Task: estimate the PBEsol ΔSCF on HSE06 geometries result for an O atom (bonded to 2 Si at 1.63 to 1.65 Å with an angle of 132°; 3.3 Å from the defect's centre; 1.8 Å into the amorphous SiO2 from the interface) at an O vacancy (charge 0; 0.4 Å into the Si from the interface) in a stack of 1.5% biaxially compressed SiO2/Si(001) (remark: atoms' shifts narrowly missed their lab check; one small model of the interface).
Answer: core-level O 1s binding-energy shift (relative to the mean line inside the amorphous SiO2 without the defect) -0.78 eV, initial-state part of the O 1s shift (relative to the mean line inside the amorphous SiO2 without the defect) 0.12 eV and final-state (screening) part of the O 1s shift (relative to the mean line inside the amorphous SiO2 without the defect) -0.90 eV

Q: What does r2SCAN ΔSCF give for an O atom (neighbours Ga at 1.85 Å (which has 5 O), Ga at 1.90 Å (5 O), Ga at 1.91 Å (5 O)) in low-density non-crystalline InGaZnO4 (mass density 4.75 g/cm³) (defect-free quenched configuration #5) (remark: not checked against measurements; a learned potential made the glass)?
A: The core-level O 1s binding-energy shift (relative to its element's mean in the defect-free film) is -0.19 eV.

Task: estimate the PBEsol ΔSCF on r2SCAN geometries result for an O atom (bonded to 2 Hf at 2.02 to 2.17 Å and 1 W at 2.07 Å; 2.5 Å from the defect's centre; 1.9 Å into the orthorhombic Hf0.5Zr0.5O2 from the electrode's outer plane that the polarization points away from) at interstitial O (in the electrode's outer plane that the polarization points away from) in a stack of orthorhombic-phase Hf0.5Zr0.5O2 layer contacted on both sides by W(001), with oxygen added at 6.0 atoms nm⁻² (remark: atoms' shifts narrowly missed their lab check; one small model of the interface; the stack has a lower, rebuilt form).
Answer: core-level O 1s binding-energy shift (relative to the same atom without the defect) -0.06 eV, initial-state part of the O 1s shift (relative to the same atom without the defect) -0.26 eV and final-state (screening) part of the O 1s shift (relative to the same atom without the defect) 0.20 eV

Q: What does HSE06 ΔSCF on r2SCAN geometries give for an O atom (of a hydroxyl; neighbours Ga at 1.85 Å (which has 4 O), Zn at 1.95 Å (4 O); H at 1.008 Å; 1.01 Å from the defect) at interstitial H (charge -1; as a hydroxyl; nearest metals Zn at 2.4 Å, Ga at 2.5 Å, Zn at 2.6 Å, Ga at 2.7 Å and Zn at 2.7 Å) in amorphous In-Ga-Zn oxide (In:Ga:Zn = 1:2:1) (remark: a learned potential made the glass; it may ionize in a larger cell; metals trap two of the electrons, and in HSE06 such forms are almost never as stable as charge +1; without the cell's charged background, about 0.2 eV higher per unit of positive charge)?
A: The core-level O 1s binding-energy shift (relative to its element's mean in the defect-free film) is 0.32 eV.

Q: What does LAK ΔSCF on r2SCAN geometries give for an O atom (of a hydroxyl; neighbours Ga at 1.99 Å (which has 5 O), In at 2.23 Å (6 O); H at 0.992 Å; 0.99 Å from the defect) at interstitial H (charge -1; as a hydroxyl; nearest metals Ga at 2.5 Å, In at 2.6 Å, In at 2.7 Å, Ga at 2.8 Å and In at 3.1 Å) in a-InGaZnO (In:Ga:Zn = 4:1:1) (remark: a learned potential made the glass; metals trap two of the electrons, and in HSE06 such forms are almost never as stable as charge +1; includes a lasting rearrangement of the glass; without the cell's charged background, about 0.2 eV higher per unit of positive charge)?
A: The core-level O 1s binding-energy shift (relative to its element's mean in the defect-free film) is 0.82 eV.

Task: estimate the HSE06 ΔSCF on r2SCAN+rVV10 geometries result for an O atom (in F4HMoO; bonded to H and Mo, and to Hf of the surface) of the adsorbed product of the step O-MoF5* + H2O → O-MoF4(OH)* + HF (earlier: MoF6 binds at O-H and loses F as HF) on surface-hydroxylated m-HfO2(-111) (2.3 OH_t and 2.3 OH_br per nm²) (adsorbate coverage of 0.76 per nm²) (remark: not checked against measurements; the product may have lower forms).
Answer: core-level O 1s binding-energy shift (relative to O bonded to 2 H in gaseous H2O) -2.16 eV

Task: estimate the HSE06 ΔSCF on r2SCAN geometries result for the Hf-F pair (HfSi–FO) in alpha-quartz silicon(IV) oxide (charge +1, atom: O with 1 Si at 1.62 Å and 1 Hf at 1.89 Å, 1.9 Å from the defect) (remark: such values missed their lab check).
Answer: core-level O 1s binding-energy shift (relative to the perfect crystal) -0.03 eV

Task: estimate the PBEsol ΔSCF on r2SCAN+rVV10 geometries result for an O atom (bonded to H and C) of intact adsorbed EtCOOH on pristine α-Al2O3(0001) (adsorbate coverage of 0.73 per nm²) (remark: not checked against measurements; at best metastable, as a reacted form is lower; less sure, as electrons probably drifted into a level that the hole pulls down).
Answer: core-level O 1s binding-energy shift (relative to O bonded to H and C in gaseous EtCOOH) 0.92 eV

Task: estimate the r2SCAN ΔSCF result for an O atom (bonded to 1 Al at 1.77 Å and 2 Hf at 2.12 to 2.16 Å; bonded to the added Al; 2.1 Å into the amorphous HfO2 from the electrode's outer plane) at Al on Ti's site (0.9 Å outside the electrode's outer plane) in a stack of TiN(001)/a-HfO2/TiN(001) (+5.2 O/nm²) (remark: atoms' shifts narrowly missed their lab check; one small model of the interface; the stack has a lower, rebuilt form; includes a wider rearrangement of the stack; atoms move off their sites).
Answer: core-level O 1s binding-energy shift (relative to the same atom without the defect) 0.65 eV

Q: What does HSE06 ΔSCF give for an O atom (bonded to 1 Si at 1.67 Å and 2 Ga at 1.88 to 1.99 Å; 0.4 Å into the amorphous SiO2 from the interface) in a stack of amorphous SiO2 on β-Ga2O3(010) (remark: atoms' shifts narrowly missed their lab check; one small model of the interface; includes this model's interface dipole)?
A: The core-level O 1s binding-energy shift (relative to the mean line inside the β-Ga2O3) is 0.93 eV.